Formula; Space group; Case; Method; Remark; Result
a free-standing (0001) film of 10 cation layers cut from wurtzite (P63mc) AlN; -; 2×2 cell, with 3 × (OH⁻ added on the positive face and H⁺ added on the negative face) per 33 Å² cell; r2SCAN+rVV10; not checked against measurements; "effective coordination number (ECoN) of cation layer 1 from the positive polar face 4.4; effective coordination number (ECoN) of cation layer 2 from the positive polar face 4.0; effective coordination number (ECoN) of cation layer 3 from the positive polar face 4.0; effective coordination number (ECoN) of cation layer 4 from the positive polar face 4.0; effective coordination number (ECoN) of cation layer 5 from the positive polar face 4.0; effective coordination number (ECoN) of cation layer 6 from the positive polar face 4.0"
decomposition SiCl2F* → SiClF* + Cl* over Si-terminated IrSi(011), indexed with b < a < c; -; -; harmonic transition-state theory on r2SCAN+rVV10//rev-vdW-DF2; the same calculation in rev-vdW-DF2 missed its lab check on barriers; "log10 kf(200 °C) in s⁻¹ 12.6; log10 kf(300 °C) in s⁻¹ 12.6; log10 kf(400 °C) in s⁻¹ 12.6; log10 of the reverse rate coefficient in s⁻¹ per surface site at 300 °C, for unit coverages of the reacting species 6.5"
monoclinic hafnia; -; As substitutional on Hf (AsHf), spin magnetic moments of 0 and 1 μB in charge states +1 and 0, respectively; HSE06; "one charge is never the lowest (negative U); the host also self-traps holes; such values missed their lab check"; emission linewidth at 0 K for hole capture by the 0 charge state 0.50 eV
gaseous Sn(C8H21N2Si2)2 (C8H21N2Si2 has SMILES CC(=N[Si](C)(C)C)[N-][Si](C)(C)C); -; from the crystal with space group Pbcn, 4 formula units per primitive cell; rev-vdW-DF2; -; "electric dipole moment 1.55 D; average Sn–N bond length 2.341 Å"
non-crystalline In–Ga–Zn oxide with [In]:[Ga]:[Zn] = 3:1:1; -; "O atom (bonded to 2 In, 1 Ga and 1 Zn; 3.42 Å from the defect) at an O vacancy holding one H (charge +1; as H on metal; the missing O was bonded to 2 In and 2 Zn; nearest metals Zn at 1.8 Å, In at 2.2 Å, Zn at 2.6 Å, In at 3.1 Å and Ga at 3.1 Å)"; HSE06 on r2SCAN geometries; "such values missed their lab check; a learned potential made the glass"; ¹⁷O quadrupolar coupling constant C_Q -2.55 MHz
surface-bound SiCl2F2 on silicon-terminated Mo3Si(110); -; -; rev-vdW-DF2; -; "adsorption zero-point energy difference, adsorbed minus free state 0.02 eV; sum of net atomic Bader charges over the adsorbate -0.05 e; work-function difference between the surface with and without the adsorbate, one adsorbate per 1.35 nm² -0.03 eV; highest unscaled harmonic adsorbate frequency ω_max 945 cm⁻¹"
GaN:Lu (4.17 cat%), layered hexagonal structure with the layers fixed flat; -; σ = 0, single SQS configuration, Ga46Lu2N48; r2SCAN+rVV10; the same calculation in HSE06 missed its lab check; computed electronic band gap (counting any defect levels) 1.84 eV
amorphous Al2O3 with 7.2 F per nm²; -; "surface O atom (bonded to 3 Al; 3.7 Å below the adsorbate-free surface's top heavy atom) beside intact adsorbed AlEt3, coverage 0.90 per nm²"; PBEsol ΔSCF on r2SCAN+rVV10 geometries; "its lab check passed, but had no case like this; one small patch, and a learned potential made the glass; the surface is metastable, as it has a lower form; partly dissociated, with a bond stretched by over 18%; a bond of the surface opens"; "O 1s core-level binding energy (CLBE, from the surface's pre-adsorption vacuum level, aligned to one measured peak) 537.47 eV; O 1s core-level shift with respect to the substrate line -0.27 eV"
rutile-type TiO2–GeO2 superlattice with (100) interfaces; -; 3/3 cation-layer stacking, stress-free P2/m structure, axes of ideal rutile, monodomain, clamped-cell response at 0 K; PBEsol; "the same calculation in r2SCAN+rVV10 missed its lab check; undoped rutile TiO2 comes out much too soft"; "mean static dielectric constant ε0 94.1; static permittivity ε⊥ perpendicular to the layers 30.3; static κ along the a axis 30.3; static dielectric constant along b 47.9; static relative permittivity along the c axis 204"
HfZrO4; Cmmm; interstitial Mg; DD-RSH-CAM; "a lower state may be missing; the carriers may be the host's own; this method missed its lab check"; "transition level ε(+/2+) measured from the VBM 5.79 eV; transition level ε(+/2+) measured down from the CBM 0.66 eV"
gas-phase dissociative electron attachment e⁻ + ZnCl(hfac) → Zn(hfac) + Cl⁻; -; hfac: hexafluoroacetylacetonato; ωB97M-V//ωB97X-D3(BJ); not checked against measurements; thermodynamic threshold (T = 0 K) 0.88 eV
initially adsorbate-free monoclinic ZrO2(-111) after uptake of 5.3 HBr per nm²; -; reaction HBr(g) → HBr(surface, split or whole), A = 1.33 nm² per surface cell; rev-vdW-DF2//r2SCAN+rVV10; "not checked against measurements; a rebuilt layer, which a real surface needn't reach"; "average reaction energy from zero to this coverage -1.50 eV; mean differential reaction energy over the coverage step from 3.0 per nm² to this coverage -1.13 eV"
the reaction CH3CH(CH2)OH* → CH3C(CH2)OH* + H* on Mo(110); -; -; harmonic transition-state theory on RPBE//rev-vdW-DF2; -; "log10 kf(200 °C) in s⁻¹ 10.8; log10 kf(300 °C) in s⁻¹ 11.1; log10 kf(400 °C) in s⁻¹ 11.4; log10 of the reverse rate coefficient in s⁻¹ per surface site at 300 °C, for unit coverages of the reacting species 6.1"
isolated system of one neutral magnesium atom and one neutral tantalum atom; -; lowest-energy spin-unrestricted solution found; scalar-relativistic r2SCAN; -; "twice the total spin projection (2S_z) at 1.2 Å 5; twice the total spin projection (2S_z) at 1.3 Å 5; twice the total spin projection (2S_z) at 1.4 Å 1; twice the total spin projection (2S_z) at 1.5 Å 1; twice the total spin projection (2S_z) at 1.6 Å 1; twice the total spin projection (2S_z) at 2 Å 5"
amorphous SiO2 with 4.1×10¹⁴ OH/cm²; -; "reaction O-H* + HfCp(NMe2)3 → O-Hf(C5H5)(NMe2)2* + HNMe2 (HfCp(NMe2)3 = (cyclopentadienyl)tris(dimethylamido)hafnium) at a full inhibitor layer of trimethoxy(phenyl)silane (bound by SiPh(OMe)3 + H* → SiC8H11O2* + CH4O; 2.1 per nm²), less one molecule per cell,, slab cell with a surface area of 1.45 nm²"; ωB97M-V//r2SCAN+rVV10; "not checked against measurements; one patch of a glass that a learned potential made; the reference layer relaxed to a lower form; the slab has a lower form"; "transition-state energy relative to the separated reactants -0.96 eV; activation energy from the adsorbed state 0.24 eV; TS energy on the inhibited surface relative to that on the uninhibited surface, each at its best site 0.75 eV; final-state energy with products adsorbed, relative to reactants at infinite separation -2.01 eV; overall energy change of reaction from isolated reactants to isolated products -1.63 eV"
diamond-cubic Ge; Fd-3m; H on Ge's site; HSE06; "an unsure finite-size correction; spin-orbit coupling matters here, and is left out; may be too deep; a charge may not be stable; this method missed its lab check"; "transition level ε(-/0) measured from the VBM 0.15 eV; transition level ε(-/0) measured down from the CBM 0.61 eV; transition level ε(2-/-) measured from the VBM 0.38 eV; transition level ε(2-/-) measured down from the CBM 0.37 eV"
silicon; -; interstitial Ru (Ru_{i}), charge 0, spin 1, about Td symmetry, nucleus: Si with 4 Si at 2.35 to 2.36 Å, 5.93 Å from the atom with the most spin, mean of 12 alike; HSE06; the isotropic part lacks core polarization; "²⁹Si Fermi contact term -2.09 MHz; anisotropic HF interaction constant b for ²⁹Si (defined by A∥ = a + 2b) -0.29 MHz"
gaseous ZrCp2Me; -; name: bis(cyclopentadienyl)(methyl)zirconium; binary-encounter-Bethe (BEB) theory on Hartree-Fock orbitals with an ωB97M-V threshold; "not checked against measurements; Hartree-Fock's electronic state may differ from DFT's"; "⟨σ_ion v⟩ for Maxwellian electrons at kT_e = 2 eV 2.2e-15 m³/s; ⟨σ_ion v⟩ for Maxwellian electrons at kT_e = 3 eV 1.1e-14 m³/s; ⟨σ_ion v⟩ for Maxwellian electrons at kT_e = 5 eV 5.4e-14 m³/s; ⟨σ_ion v⟩ for Maxwellian electrons at kT_e = 10 eV 2.3e-13 m³/s"
platinum; Fm-3m; shear plane (001), shear direction [100], remaining stresses zero; RPBE; sensitive to the electronic smearing; true stress in shear at 10.5% strain 0.14 GPa
N_Si in NbSi2(10-12) (Si termination, depth 4.1 Å); -; nitrogen relaxes away from the ideal site; r2SCAN+rVV10 on rescaled rev-vdW-DF2 geometries; the same calculation in rev-vdW-DF2 missed its lab check on pure metals; substitutional impurity formation energy (μ_N set by gaseous NH3 minus 3/2 H2, μ_Si by bulk solid Si) 3.24 eV
amorphous phase of InGaZnO4 (3 K/ps quench); -; "O atom (bonded to 2 In and 2 Zn; 3.64 Å from the defect) at an O vacancy holding one H (charge +1; as H on metal; the missing O was bonded to 1 Ga and 2 Zn; nearest metals Ga at 1.5 Å, Zn at 2.0 Å, Zn at 2.6 Å, Ga at 2.9 Å and Ga at 2.9 Å)"; HSE06 on r2SCAN geometries; "such values missed their lab check; a learned potential made the glass; includes a lasting rearrangement of the glass"; ¹⁷O quadrupolar coupling constant C_Q -2.21 MHz
gaseous MnO(OH)2; -; name: dihydroxooxomanganese; PBE0-D3(BJ)//ωB97X-D3(BJ); "not checked against measurements; the double hybrid and the other functionals disagree"; EA_vert 1.30 eV
CaGe2Pt2; P4/nmm; -; TASK; "not checked against measurements; the lattice has imaginary phonons at 295 K in one or more functionals"; "G/A (ballistic) across (001) 0.170 ×10¹⁵ S/m²; G/A (ballistic) across (100) 0.671 ×10¹⁵ S/m²; G/A (ballistic) across (110) 0.671 ×10¹⁵ S/m²; G/A (ballistic) across (101) 0.624 ×10¹⁵ S/m²; G/A (ballistic) across (111) 0.645 ×10¹⁵ S/m²; mean ballistic G/A, averaged over all planes 0.543 ×10¹⁵ S/m²"
bare Ru(0001); -; "reaction Ru(cymene)(chd) → C16H21Ru* + H* (by C-H scission; Ru(cymene)(chd) = (1,3-cyclohexadiene)(p-cymene)ruthenium) at a full inhibitor layer of acetylacetone (enol) (bound by Hacac → C5H7O2* + ½ H2; 2.5 per nm²), less one molecule per cell,, 1.57 nm² cell"; optB88-vdW//r2SCAN+rVV10; "not checked against measurements; a spectator ligand has slipped on or left its metal; other bonds change too"; final-state energy with products adsorbed, relative to reactants at infinite separation -0.68 eV
amorphous In-Ga-Zn oxide (In:Ga:Zn = 2:1:1); -; "14 O atoms (those within 4 Å of the defect) at an O vacancy holding one H (charge +1; as H on metal; the missing O was bonded to 3 In and 1 Zn; nearest metals In at 1.9 Å, In at 2.2 Å, In at 2.3 Å, Ga at 3.5 Å and Zn at 3.5 Å)"; r2SCAN; "not checked against measurements; a learned potential made the glass; includes a lasting rearrangement of the glass; without the cell's charged background, about 0.2 eV higher per unit of positive charge"; mean initial-state ΔEB(O 1s) relative to the same atoms with no defect 0.10 eV
one Sb atom on free-standing monolayer h-BN with a four-atom hole (one B and its three neighbours); -; -; rev-vdW-DF2 on r2SCAN+rVV10 geometries; not checked against measurements; trans-sheet penetration energy barrier measured from the as-landed position 2.57 eV
CCHCHCCHC adsorbed on the Ni(111) surface; -; -; rev-vdW-DF2; -; "nearest surface Ni distance from adsorbate C 1.80 Å; longest intra-adsorbate C-C bond length 1.43 Å; max. C-H bond length (adsorbate) 1.10 Å"
NbC; Fm-3m; W on Nb's site; r2SCAN; -; "W Bader charge 1.69 e; W magnetic moment 0.0 Bohr magnetons; defect relaxation volume -1.9 Å^3; d_min(W-C) 2.15 Å"
BHF(a) → BH(a) + F(a) on the Ir(211) facet; -; -; rev-vdW-DF2; this method missed its lab check; reaction barrier measured from the adsorbed reactant 0.87 eV
Al0.67Sc0.33N:Lu (8.33 cat%), layered hexagonal structure with the layers fixed flat; -; σ = 0, single SQS configuration, Al28Sc16Lu4N48; PBEsol; not checked against measurements; ΔE vs. wurtzite (B4) 41.1 meV per formula unit
CH3O adsorbed on Ni-terminated δ-Ni2Si(100) (axes b < a < c); -; -; rev-vdW-DF2; -; "sum of net atomic Bader charges over the adsorbate -0.75 e; work-function difference between the surface with and without the adsorbate, one adsorbate per 1.05 nm² -0.40 eV; highest unscaled harmonic adsorbate frequency ω_max 3035 cm⁻¹"
a-InZnO (In:Zn = 1:1); -; "O atom (bonded to 2 In and 2 Zn; 2.68 Å from the defect) at an O vacancy (charge 0; the missing O was bonded to 2 In and 1 Zn; nearest metals In at 1.7 Å, Zn at 2.0 Å, In at 2.2 Å, In at 3.1 Å and Zn at 3.8 Å)"; HSE06 on r2SCAN geometries; "such values missed their lab check; a learned potential made the glass"; ¹⁷O quadrupolar coupling constant C_Q 4.07 MHz